DFT results

DFT-HSE06 predicts that BaSrCoN2 (C2/m) (temperature: 300) has a four-phonon scattering fraction for heat-carrying phonons at room temperature (BTE, HSE06) of 6.7 % and a Λ50 at room temperature (phonon BTE, HSE06) of 28.3 nm.
r²SCAN+U predicts that CdNiF6 (R-3) has a percentage of the positive CTE contribution offset by negative-Grüneisen modes at room temperature (r2SCAN+U) of 6 %, a fully quasiharmonic direction-averaged coefficient of linear thermal expansion at room temperature (r²SCAN+U) of 18.8 ppm/°C, a maximum eigenvalue of the thermal expansion tensor at room temperature calculated with r²SCAN+U of 23.8 ppm/°C, a minimum directional thermal expansion coefficient at room temperature (r2SCAN+U) of 2.0 ppm/°C and a thermal expansion coefficient along the axis of lowest expansion at room temperature (r2SCAN+U) of 2.0 ppm/°C.
r²SCAN+rVV10 predicts that Pd4Au3Ga (P4/mmm, #123) has a total magnetic moment per atom of 0.0 μB per atom.
Boltzmann equation in r²SCAN+rVV10 predicts that AgIn2AsTe2 (I-4m2, #119) has a fractional contribution of intermode tunnelling to κph at room temperature from the phonon Boltzmann equation in r2SCAN of 4.21 %, a lattice thermal conductivity anisotropy κ_max/κ_min at room temperature (dispersion-corrected r2SCAN) of 1.8, a minimum over directions of the lattice thermal conductivity (LTC) at room temperature using r²SCAN with a dispersion correction of 1.28 W/m·K, a mean fractional phonon linewidth ⟨Γ/ω⟩ at room temperature from vdW-corrected r²SCAN of 4.7 % and an average κL at room temperature (BTE, r2SCAN) of 1.97 W/m·K.
r²SCAN+rVV10 gives Sc2Ni (Fd-3m, #227) an avg. imaginary dielectric constant from band-to-band transitions (800–2500 nm) of 36.2, a ⟨σ_abs⟩/V over the 700–1350 nm band for a small sphere in H₂O of 5.4 μm² per μm³ and a ⟨σ_abs⟩/V over the 400–700 nm band for a small sphere in H₂O of 13.9 μm² per μm³.
DFT-r2SCAN predicts that GeSiO4 (P3121) (temperature: 300) has a maximum directional lattice thermal conductivity at room temperature from the Boltzmann transport equation with r2SCAN of 9.40 W/m·K, an isotopically pure average lattice thermal conductivity at room temperature (r2SCAN, BTE) of 6.39 W/m·K, a relative weight of four-phonon processes in the scattering of heat-conducting phonons at room temperature (r2SCAN Boltzmann transport) of 22.0 %, a MFP below which phonons contribute 50% of κ_lat at room temperature (r²SCAN, BTE) of 41.1 nm, a lattice thermal conductivity κa at room temperature from r2SCAN BTE calculations of 4.82 W/m·K and a κL along b at room temperature (r2SCAN, phonon BTE) of 4.82 W/m·K.
r²SCAN+rVV10 predicts that Cu2In2SiS6 (Cc, #9) has an E_form of -0.6 eV per atom.
DFT-HSE06 predicts that CdSnGeAsP (Pm) has a ρ_calc of 5.63 g/cm^3.
DFT-r2SCAN gives the (001) facet of Ca2TmNbO6 (Imm2, #44) a surface energy γ of 0.9 J/m2.
r²SCAN+rVV10 gives K3As (P6_3cm, #185) a total magnetic moment per atom of 0.0 μB per atom.
DFT-HSE06 predicts that Sn2Te3 (R-3, #148) has a calculated band gap of 0.4 eV.
r²SCANh gives Tl2Te3O7 (P-1, #2) an ε(0) of 19.